{"formula": "Al6Ni3Cu", "sg": "#38", "xc": "rev-vdW-DF2", "remark": "doubtful: it includes the strain energy of another functional's geometry", "enthalpy of mixing ΔH_mix from the I4/mmm end members Ni2Al3 and Cu2Al3 [meV atom⁻¹]": 10.64}
{"formula": "Al6NiCu3", "sg": "#38", "xc": "rev-vdW-DF2", "remark": "doubtful: it includes the strain energy of another functional's geometry", "enthalpy of mixing ΔH_mix from the I4/mmm end members Ni2Al3 and Cu2Al3 [meV atom⁻¹]": 16.00}